Sr3Li (Pm-3m) by SCAN → density of states N(E) averaged over approximately EF ± 0.4 eV 1.027 states/eV per atom
LaGd3Y4Bi4 (No. 12) by DFT-HSE06 → density of states N(E) averaged over approximately EF ± 0.4 eV 0.589 states/eV per atom, spin polarization near the Fermi level 4.76 %, maximum local spin moment 7.775 Bohr magnetons, mixing energy relative to LaYBi and GdYBi in the I4/mmm structure 9.62 meV/atom
SrCaIr2Fe2Ge4 (No. 21) by DFT-HSE06 → density of states N(E) averaged over approximately EF ± 0.4 eV 0.318 states/eV per atom, spin polarization near the Fermi level 20.58 %, maximum local spin moment 3.261 Bohr magnetons
Ru3PtCu2Al6 (I4mm) by optB86b-vdW → density of states N(E) averaged over approximately EF ± 0.4 eV 0.316 states/eV per atom
Au3Sn6BiSb2 (C2/m), -1.5% uniaxial strain along [001] by DFT-PBEsol → density of states N(E) averaged over approximately EF ± 0.4 eV 0.461 states/eV per atom
Ti2Mo2Se5Te3 (No. 156), +2% biaxial strain in the (0001) plane by r2SCAN+rVV10 → density of states N(E) averaged over approximately EF ± 0.4 eV 0.311 states/eV per atom, strain energy per atom 9.006 meV/atom, average in-plane stress (tensile positive) 3.098 GPa
Sc4Zn3CuSn4 (Imm2) by DFT-r2SCAN → density of states N(E) averaged over approximately EF ± 0.4 eV 0.401 states/eV per atom
YZn2Al2 (No. 69) by DFT-r2SCAN → density of states N(E) averaged over approximately EF ± 0.4 eV 0.258 states/eV per atom, frequency of the highest optical mode at Γ in the computed cell 326.0 cm⁻¹
MnCuPt8 (No. 83) by DFT-HSE06 (remark: not the ground state) → density of states N(E) averaged over approximately EF ± 0.4 eV 0.466 states/eV per atom, spin polarization near the Fermi level -23.57 %, maximum local spin moment 4.269 Bohr magnetons
Ga2SbTe2Se2 (Cm) by DFT (LDA) → density of states N(E) averaged over approximately EF ± 0.4 eV 0.437 states/eV per atom, frequency of the highest optical mode at Γ in the computed cell 256.9 cm⁻¹
VHg2 (No. 139) by WC → density of states N(E) averaged over approximately EF ± 0.4 eV 0.756 states/eV per atom, maximum local spin moment 0.488 Bohr magnetons
Zr8FeNiCo2 (P422) by HISS+SOC → density of states N(E) averaged over approximately EF ± 0.4 eV 0.658 states/eV per atom, mixing energy relative to Zr4FeCo and Zr4NiCo in the I422 structure 7.871 meV/atom
hexagonal TiB2 by MS-B86bl → density of states N(E) averaged over approximately EF ± 0.4 eV 0.134 states/eV per atom
Cu3PdNi4 (No. 166) by DFT-r2SCAN → density of states N(E) averaged over approximately EF ± 0.4 eV 0.888 states/eV per atom, spin polarization near the Fermi level -60.75 %, frequency of the highest optical mode at Γ in the computed cell 303.6 cm⁻¹, maximum local spin moment 0.653 Bohr magnetons, mixing energy relative to PdNi and CuNi in the R-3m structure 8.998 meV/atom
CuAu3Sb8 (No. 12) by r2SCAN+SOC → density of states N(E) averaged over approximately EF ± 0.4 eV 0.402 states/eV per atom, mixing energy relative to CuSb2 and AuSb2 in the Pnnm structure -4.721 meV/atom
3R-NbSe2 (R3m) by GFN1-xTB (tight binding) (remark: doubtful: it relaxed to a cell whose proportions differ from the given one's by over 8%) → density of states N(E) averaged over approximately EF ± 0.4 eV 1.120 states/eV per atom
RuPtNiAl3 (No. 99) by DFT-r2SCAN → density of states N(E) averaged over approximately EF ± 0.4 eV 0.292 states/eV per atom
Y2TiAlC (No. 123) by DFT-r2SCAN → density of states N(E) averaged over approximately EF ± 0.4 eV 0.713 states/eV per atom
CuAl2-type Ta2Ni (I4/mcm) by optB86b-vdW → density of states N(E) averaged over approximately EF ± 0.4 eV 0.932 states/eV per atom
TaSe2 (No. 187) by DFT (LDA) → density of states N(E) averaged over approximately EF ± 0.4 eV 0.682 states/eV per atom
ScSeO (Cmce) by r2SCAN-L → density of states N(E) averaged over approximately EF ± 0.4 eV 0.185 states/eV per atom
Zr3Al3Si2C4 (P-3m1) by DFT-r2SCAN → density of states N(E) averaged over approximately EF ± 0.4 eV 0.235 states/eV per atom
Ag4InGaO8 (I-4) by DFT-r2SCAN → density of states N(E) averaged over approximately EF ± 0.4 eV 0.470 states/eV per atom, frequency of the highest optical mode at Γ in the computed cell 555.5 cm⁻¹
CaLa3Al8 (No. 156) by DFT-PBEsol → density of states N(E) averaged over approximately EF ± 0.4 eV 0.601 states/eV per atom, Hill shear modulus 40.45 GPa, modulus of elasticity (Hill average) 101.1 GPa, C11 130.4 GPa, C12 35.11 GPa, C13 44.96 GPa